1. Al1 Au2 Sn1 Y1 (#129): LAK (remark: doubtful) density of states within about 0.2 eV of the Fermi energy 0.270 states/eV per atom
2. Ag3In (I4/mmm): MS2 density of states within about 0.2 eV of the Fermi energy 0.290 states/eV per atom, average Fermi velocity 12.87 10⁵ m/s
3. ZrSeTe (C2/m): rev-vdW-DF2 density of states within about 0.2 eV of the Fermi energy 0.183 states/eV per atom, energy difference ΔE with respect to the P1 phase -3.75 meV per atom
4. Co1 Cu1 Ir1 Ta1 (#216): vdW-DF-cx density of states within about 0.2 eV of the Fermi energy 0.373 states/eV per atom, average Fermi velocity 3.245 10⁵ m/s
5. SrCuS2 (Cmcm): vdW-DF-cx density of states within about 0.2 eV of the Fermi energy 0.146 states/eV per atom
6. Ga1 In4 Sb5 (#166): DFT-HSE06 density of states within about 0.2 eV of the Fermi energy 0.515 states/eV per atom
7. Cr1 Mn3 V2 (#166), cell parameters taken from Mo₂CrMn₃: TM density of states within about 0.2 eV of the Fermi energy 1.744 states/eV per atom
8. N3 Nb1 V1 Zr1 (#44), ε_biax = -0.8% in the (001) plane: rSCAN density of states within about 0.2 eV of the Fermi energy 0.396 states/eV per atom, near-E_F spin polarization 24.81 %, maximum atom-resolved spin moment 1.811 μB
9. Co1 Sr1 Zn3 (#221), 15 GPa: DFT (LDA) density of states within about 0.2 eV of the Fermi energy 0.408 states/eV per atom
10. Fe4 Ge1 Hf1 Zn2 (#123): DFT-PBEsol (remark: doubtful: it relaxed to a cell whose proportions differ from the given one's by over 8%) density of states within about 0.2 eV of the Fermi energy 1.018 states/eV per atom, near-E_F spin polarization -68.17 %, polycrystalline shear modulus in the Voigt-Reuss-Hill approximation 81.84 GPa, E_VRH 213.7 GPa, elastic stiffness constant C11 311.1 GPa, elastic stiffness constant C12 77.06 GPa
11. In1 Ru2 Ta1 (#225), strained +6.75% in shear between [110] and [001]: r²SCAN+SOC (remark: doubtful: the average over energy may be far from the value at the Fermi level itself, and can even change the other way) density of states within about 0.2 eV of the Fermi energy 0.102 states/eV per atom
12. Ta2Cr3Ru (R-3m): SCAN density of states within about 0.2 eV of the Fermi energy 1.344 states/eV per atom